Calculated properties

Task: estimate the G0W0+BSE result for LaBiAl2O6 (P4/mmm).
Answer: RI at 589 nm (incl. excitons) 2.433

Q: What does G0W0+BSE give for La2Sn2O7 (lanthanum stannate) (Fd-3m)?
A: The RI at 589 nm (incl. excitons) is 2.067.